Calculated properties

crystal & space group & theory & remark & mean atomic volume [Å^3/atom] \\
\hline
Sr$_2$NiSi$_3$ & Pmm2, No. 25 & r2SCAN meta-GGA & - & 22 \\
Ta$_3$Ru$_4$Cu & Pmmm, No. 47 & MACE-MPA-0 (machine-learned potential) & - & 15 \\
Ba$_3$HfTiSnO$_9$ & P3m1, No. 156 & BLYP & - & 15 \\
CoAlO$_3$ & R$\bar{3}$, No. 148 & PET-OMat-S (machine-learned potential) & - & 9 \\
CaNi & P6$_3$/mmc, No. 194 & HSE03 & - & 22 \\
PdCd$_2$Ga & Fmmm, No. 69 & DFT (PBEsol) & - & 18 \\
Co2NiSi3P6 & C2 & SevenNet-0 (machine-learned potential) & doubtful: it relaxed to a cell whose proportions differ from the given one's by over 8% & 16 \\
WCo$_3$Cu$_2$ & P4/mmm, No. 123 & PET-OMat-S (machine-learned potential) & - & 12 \\